DFT results

compound	symmetry	case	method	remark	energy of formation [eV]
In8P7As	Pmmm, No. 47	neutral vacancy on the indium sublattice (site 3 of 4), supercell size: 32 atoms, reference: pure elements	r2SCAN	doubtful	2.31
Pt2GaSi	P21/m	neutral Ga interstitial, 32-atom cell, from the pure elements	r2SCAN	-	2.62
Ti4TaV3C4	R3m, No. 160	neutral vacancy on the vanadium sublattice, supercell size: 24 atoms, reference: pure elements	HSE06	doubtful: it includes the strain energy of another functional's geometry	3.83
Ga2Al4P3Sb3	P-4m2, No. 115	neutral phosphorus-on-aluminum antisite (site 1 of 2), supercell size: 24 atoms, reference: pure elements	SevenNet-l3i5 (machine-learned potential)	-	1.72
NbW3Se6Te2	Pm, No. 6	neutral vacancy on the tungsten sublattice (site 3 of 3), supercell size: 24 atoms, reference: pure elements	r2SCAN	doubtful: it includes the strain energy of another functional's geometry	3.57
LaY5As6	C2/m	neutral As interstitial, 36-atom cell, from the pure elements	r2SCAN+SOC	doubtful: it includes the strain energy of another functional's geometry	3.18
Ti2GaGe3	Amm2, No. 38	neutral vacancy on the titanium sublattice (site 1 of 2), supercell size: 54 atoms, reference: pure elements	r2SCAN+SOC	doubtful: it includes the strain energy of another functional's geometry	2.86
HfZrTiPdNi3As4	P1, No. 1	neutral vacancy on the nickel sublattice (4-fold site), supercell size: 33 atoms, reference: pure elements	HSE06	doubtful: it includes the strain energy of another functional's geometry	1.32
MoGa3	P42/mnm	neutral H interstitial, 32-atom cell, Ga-rich	PBEsol	-	-0.02
Mg14AgIn	P4/mmm, No. 123	neutral vacancy on the magnesium sublattice (site 5 of 5), supercell size: 32 atoms, reference: pure elements	HSE06	doubtful: it includes the strain energy of another functional's geometry	0.79
TaWSe2Te2	P3m1, No. 156	neutral vacancy on the tellurium sublattice (site 3 of 4), supercell size: 36 atoms, reference: pure elements	HSE06	doubtful: it includes the strain energy of another functional's geometry	2.79
Sc2CoAl8	P4/mmm, No. 123	neutral carbon at an interstitial site, supercell size: 33 atoms, reference: pure elements	MS1	doubtful: it includes the strain energy of another functional's geometry	0.90
Mg4Zn4S7Se	Pm, No. 6	neutral vacancy on the sulfur sublattice (site 2 of 7), supercell size: 32 atoms, reference: pure elements	r2SCAN	-	4.27
K2CaSnO4	P2/m, No. 10	neutral calcium-on-tin antisite, supercell size: 32 atoms, reference: pure elements	r2SCAN+D3(BJ)	-	1.43
Hf5NbN6	P-6m2, No. 187	neutral hydrogen at an interstitial site, supercell size: 48 atoms, reference: pure elements	r2SCAN	-	0.28
AgNi2GaF8	Cmmm, No. 65	neutral vacancy on the fluorine sublattice (2-fold site), supercell size: 24 atoms, reference: pure elements	LDA	doubtful: it includes the strain energy of another functional's geometry	4.22